DFT results

a-SiO2 terminated by OH at an areal density of 4.1 nm⁻², band of the O-H stretch of hydrogen-bonded OH bonded to Si (the 3rd highest in wavenumber of 3 such; one mode per cell) at the reacting site after the step O-H* + SiMe3(NEt2) → O-SiMe2(NEt2)* + CH4, 1.5 nm² per periodic cell
functional: PBEsol
remark: one small patch, and a learned potential made the glass; the product may have lower forms
mean length of the stretching bonds: 1.069 Å